Simulation summary

r2SCAN+rVV10 predicts that Bi/Mo(211) (single adatom) (remark: the slab's magnetism may be an artefact) has a distance to the nearest Mo atom (at its lowest site) of 2.88 Å, a height above the clean surface's outermost atom (at its lowest site) of 1.60 Å, a Bader charge (at its lowest site) of -0.43 e and a magnitude of its Hirshfeld spin moment (at its lowest site) of 0.00 μB.
rev-vdW-DF2 gives a lone zinc adatom on otherwise adsorbate-free β-Mo₂N(001) a distance to the nearest Mo atom (at the easiest hop's saddle) of 2.62 Å, a height above the clean surface's outermost atom (at the easiest hop's saddle) of 2.27 Å, a Bader charge (at the easiest hop's saddle) of 0.06 e and a magnitude of its Hirshfeld spin moment (at the easiest hop's saddle) of 0.00 μB.